Calculated properties

LDA gives Cs₃RbPd₂Te₃Se (P1) (remark: doubtful: it includes the strain energy of another functional's geometry) a Cs₃RbPd₂Te₄–Cs₃RbPd₂Se₄ mixing energy (C2 endmembers as reference) of 7.611 meV per atom.